Calculated properties

Crystal	Case	Theory	Remark	Result
zinc selenide	Ar_i	r2SCAN with HSE06 band edges	the carriers may be the host's own; a lower state may be missing	zero-phonon line for electron capture in charge state +2 1.59 eV; reorganization energy for electron capture by the q = +2 defect 1.18 eV; classical barrier height Eb for radiationless electron capture at defect charge +2 0.04 eV
bare (111)-oriented platinum surface	C atom (in CH3; bonded to 3 H, and to Pt of the surface) of the adsorbed product of the step GaMe3 → GaMe2* + Me*, 0.94 nm⁻² coverage	PBEsol ΔSCF on r2SCAN+rVV10 geometries	its lab check passed, but had no case like this; the program warned about the relaxation's electronic state; the product may have lower forms	C 1s core-level binding energy (CLBE, Fermi-level reference, aligned to one measured peak) 283.00 eV